First-principles data

TaN (tantalum nitride) in P6̄2m, no. 189, Cr diffusing by the vacancy mechanism, substitutional on the Ta site, paired with V_Ta
functional: optB86b-vdW on r2SCAN geometries
remark: the same calculation in r2SCAN missed its lab check; may not be converged with the cell's size
activation energy of diffusion at a fixed vacancy concentration: 4.28 eV

oxidation of Si(SiH₃)(SnH₃)(OH)-H (a cluster analogue of SiGeSn) at its Si-H bond by ethaneperoxoic acid in aqueous media, stepwise oxidation mechanism, 3 additional explicit waters, etchant concentration 1 mol/L
functional: ωB97M-V/SMD//B3LYP-D4
remark: this method missed its lab check
Gibbs energy of the first intermediate relative to the separated reactants (adduct, 25 °C): 63.3 kJ/mol
Gibbs energy of the second transition state relative to the separated reactants (2 H transfers, 25 °C): 72.7 kJ/mol
Gibbs energy of the second intermediate relative to the separated reactants (adduct, 25 °C): 26.9 kJ/mol
Gibbs energy of the third transition state relative to the separated reactants (H-O forms, Si-H breaks, O-O breaks and 3 H transfers, 25 °C): 99.8 kJ/mol